Simulation summary

## Zr8Ir3Rh3Co2 in Cm
r2SCAN results
average DOS within approximately ±0.4 eV of the Fermi level: 0.617 states/eV per atom
energy of mixing ΔE_mix (reference states: Zr₄Rh₃Co and Zr₄Ir₃Co, both in space group Pm): -10.31 meV atom⁻¹

## trigonal Sc₃HfSn₂C₂ in P3m1, No. 156, neutral C vacancy (next to 3 Hf and 3 Sc), 32 atoms per supercell, pure elements as reference
r2SCAN+SOC results
remark: doubtful: it includes the strain energy of another functional's geometry
energy of formation: 3.16 eV

## rhombohedral ordered In₀.₄Al₀.₆P₀.₆Sb₀.₄ in R3m, No. 160
LDA (VWN) results
calculated energy gap: 0.00 eV

## trigonal LaAu₂AgAl₂ in P-3m1, No. 164
PBEsol results
lowest optical phonon frequency at Γ (imaginary shown as negative): 67.51 cm^-1